DFT results

[PBEsol] mercury gallium selenide (HgGa₂Se₂) in C2/m, no. 12, (010) slab, 9.3 Å thick film: calculated min. direct gap = 0.833 eV
[PBEsol] SiC₂N₄ in Pn3̄m, no. 224, Co incorporated on the C sublattice (CoC), sublattice concentration 1/16: net spin magnetisation per cell = 1 μ_B, highest spin moment of any atom = 0.739 μ_B
[SevenNet-0 (machine-learned potential)] Al₃GaSe₂S₂Te₂ in P1, no. 1: arithmetic mean of the Voigt and Reuss shear moduli = 13.26 GPa, VRH Young's modulus = 32.47 GPa, ω_max(Γ) of the simulation cell = 405.5 1/cm, enthalpy of mixing ΔH_mix from the Cc end members Ga₂SeSTe and Al₂SeSTe = 3.435 meV atom⁻¹, isotropic Poisson ratio (VRH) = 0.224, polycrystalline longitudinal sound velocity = 3.191 km/s
[HSE06] CaNiGe in P4/nmm, In substituting for Ge, 1 in 8: density of states N(E) averaged over approximately EF ± 0.4 eV = 0.421 states/eV per atom
[PBEsol] Ga₃BN₂As₂ in Cm, no. 8: density of states N(E) averaged over approximately EF ± 0.4 eV = 0.076 states/eV per atom
[HSE06] calcium iridium boride (Ca₂Ir₅B₄) in Fmmm, no. 69, Au incorporated on the Ir sublattice (AuIr) (site 3 of 3), sublattice concentration 1/15: substitution energy = 1.80 eV
[HSE06] Pd7Ni5, (100) film, about 11 Å thick, with Co for the outermost Ni: work function Φ = 4.59 eV
[HISS] CdHg₇S₄Se₄ in Pm, no. 6, neutral antisite S on the Se sublattice (SSe) (site 1 of 4), calculated in a cell of 32 atoms: calculated width of the largest electronic gap close to EF = 0.603 eV, calculated energy separation between the highest filled and lowest empty states = 0.603 eV
[r2SCAN] intermetallic RhAuIn₄ in P4/mmm, no. 123, (101) slab, 3.7 Å thick film: work function Φ = 4.01 eV
[HSE06] Zn₃S₂Se in Cmc2₁, no. 36: E_f = -0.93 eV atom⁻¹
[mTASK] rock-salt HgS in Fm-3m: density of states N(E) averaged over approximately EF ± 0.4 eV = 0.360 states/eV per atom
[r2SCAN+rVV10] cobaltic chloride (CoCl₃) in C2/m, no. 12, nanosheet, 2-layer slab: IP = 7.14 eV
[r2SCAN] Al₆N₄AsP in Cm, no. 8: mass density = 3.398 g/cm3, average nearest-neighbour interatomic distance = 1.989 Å, lattice parameter a = 5.788 Å, lattice parameter b = 10.22 Å, lattice parameter c = 5.352 Å, β (conventional cell) = 90.09 °
[r2SCAN] Pd2NiAu3Sn6 in C2/m, (110) surface, 4.0 Å film: surface energy γ = 0.78 J/m²
[r2SCAN] niobium vanadium germanide (Nb₄VGe₃) in I4/mcm, no. 140, (101) slab, 11.2 Å thick film: surface energy γ = 2.05 J/m²
[PBEsol] intermetallic TiTaW₄ in Cmmm, no. 65, vanadium incorporated on the Ti sublattice, sublattice concentration 1/6: density of states N(E) averaged over approximately EF ± 0.4 eV = 0.668 states/eV per atom